DFT results

* neutral Ni atom interacting with a neutral Pt atom in vacuum, lowest electronic state found, relative to the separate atoms: scalar-relativistic MP2 (remark: not checked against measurements; lacks spin-orbit coupling, which matters here) V(r = 1 Å) 153.3 eV, V(r = 1.1 Å) 92.81 eV, V(r = 1.2 Å) 56.01 eV, V(r = 1.3 Å) 33.35 eV, V(r = 1.4 Å) 19.21 eV, V(r = 1.6 Å) 6.251 eV
* gaseous MoCp2Cl2, name: dichlorobis(cyclopentadienyl)molybdenum: binary-encounter-Bethe (BEB) theory on Hartree-Fock orbitals with an ωB97M-V threshold (remark: not checked against measurements; Hartree-Fock's electronic state may differ from DFT's) σ_max (total electron-impact ionization) 32.9 Å², energy of the electron-impact ionisation cross-section maximum 72 eV
* gas-phase dissociative ionization e⁻ + AlH2Me → AlHMe⁺ + H + 2 e⁻: PBE0-D3(BJ)//ωB97X-D3(BJ) (remark: not checked against measurements) thermodynamic threshold energy at 0 K 10.07 eV
* gas-phase dissociative ionization e⁻ + Si(nBu)Cl2 → SiCl2⁺ + nBu + 2 e⁻: PBE0-D3(BJ)//ωB97X-D3(BJ) (remark: not checked against measurements) thermodynamic threshold energy at 0 K 11.51 eV
* Al(C2H5)2(EtCp) adsorbed on Al/Ni-terminated NiAl(110): detailed balance with unit sticking on rev-vdW-DF2 (remark: this method missed its lab check on binding energies; a bond is so stretched that an adsorbate may be little more than its pieces; some starts fell apart, so it may be short-lived) log10 k_des (s⁻¹) at 200 °C 4.4, log10 k_des (s⁻¹) at 300 °C 6.9, log10 k_des (s⁻¹) at 400 °C 8.7
* rhombohedral aluminium fluoride, aluminum-site beryllium: DD-RSH-CAM (remark: a lower state may be missing; this method missed its lab check on levels) zero-phonon line for electron capture in charge state 0 10.26 eV, structural relaxation energy after a defect of charge 0 captures an electron 2.51 eV, mean phonon energy Eph for capture of an electron by the 0 charge state 66 meV, Huang–Rhys factor S (lower bound, electron capture, q = 0) 37.9, classical CC-diagram barrier to nonradiative electron trapping by a defect of charge 0 5.99 eV, peak emission energy Eem for electron capture at charge 0 (if radiative) 7.75 eV
* gaseous SnBrI, name: bromoiodotin: ωB97M-V//ωB97X-D3(BJ) (remark: not checked against measurements) vertical ionisation energy (VIE) 9.21 eV, IP_ad 9.04 eV, EA (adiabatic) 1.84 eV
* gas-phase ion-pair formation e⁻ + SnH2Me → SnHMe⁺ (rearranged) + H⁻ + e⁻: r²SCAN-D4//ωB97X-D3(BJ) (remark: not checked against measurements) thermodynamic threshold energy at 0 K 8.65 eV
* zinc-blende gallium arsenide, gallium-site sodium, charge -2, atom: As with 3 Ga at 2.39 Å and 1 Na at 2.60 Å, 2.6 Å from the defect: PBEsol ΔSCF on r²SCAN geometries (remark: such values missed their lab check; one k-point can split like atoms by about 0.3 eV) binding-energy shift of the As 3d photoemission peak from its position in the defect-free material -1.13 eV
* methylated amorphous SiO2 (a model of SiOCH), with 2.8 Si-CH3 and 1.4 OH per nm², reaction OH* + ethanedithiol → C2H5S2* + H2O (ethanedithiol = 1,2-ethanedithiol), 1.45 nm² cell: HSE06-D3(BJ)//r²SCAN+rVV10 (remark: r2SCAN+rVV10 missed its lab check on barriers; a lower path may exist; one patch of a glass that a learned potential made; the slab may have a lower form) transition-state energy relative to the adsorbed state 1.83 eV, apparent activation energy relative to the separated reactants 0.88 eV
* gaseous Ru(C4H6)(CO)3, C4H6: butadiene: ωB97M-V//PBE0-D3(BJ) spin multiplicity of the lowest-energy spin state 1
* single Au adatom at a square-microfacet (A-type) step on the Al(111) surface: transition-state theory on PBEsol with r²SCAN+rVV10's prefactor (remark: the same calculation in r2SCAN+rVV10 missed its lab check on barriers; only a scale, as the barrier is under 3 kT) Γ_hop per path on the terrace at 250 °C 1.4e+11 s⁻¹, Γ_hop per path on the terrace at 400 °C 2.4e+11 s⁻¹
* amorphous Al2O3 bearing 7.2 OH groups per square nanometer, O atom (bonded to C and Hf; accepting an H bond from O; one of 2 alike) of intact adsorbed Hf(OMe)4, coverage 0.90 per nm²: r²SCAN on r²SCAN+rVV10 geometries (remark: one small patch, and a learned potential made the glass; the surface is metastable, as it has a lower form; partly dissociated, with a bond stretched by over 18%; a bond of the surface opens) Q_Bader of O (ground state) -1.22 e, Bader charge on O in the core-hole state, including the charge of the hole -0.71 e, increase in the adsorbate's Bader electron population with the core hole (an overestimate of the charge transfer) 0.16, difference between the highest and lowest initial-state O 1s shifts of like atoms 0.21 eV
* aqueous [TeO(C2O4)(OH)3]⁻, distorted octahedral, singlet, ligand bound by 2 carboxyl O; ligand, in any protonation state: oxalate: ωB97M-V/SMD//B3LYP-D4 with no outer waters HOMO energy level (E_HOMO) -10.585 eV, energy of the lowest unoccupied molecular orbital (which may be diffuse) -0.659 eV, ΔG_solv (implicit solvent) -264.3 kJ/mol, electric dipole moment with respect to the center of mass 7.85 D
* gas-phase reaction Rh(allyl)(cod) → Rh(allyl) + cod, cod: 1,5-cyclooctadiene: a collision-limit estimate on PBE0-D3(BJ) (remark: not checked against measurements) upper-limit estimate of log10(k∞ / s⁻¹) at T = 200 °C -12.2, upper-limit estimate of log10(k∞ / s⁻¹) at T = 300 °C -6.6, upper-limit estimate of log10(k∞ / s⁻¹) at T = 400 °C -2.7
* elementary step Zn(C2H5)2F* + * → Zn(C2H5)F* + C2H5* on W(110): rev-vdW-DF2 (remark: this method puts whole depositions too far uphill; an adsorbate has partly split) energy change of the surface reaction, each species adsorbed on its own -0.86 eV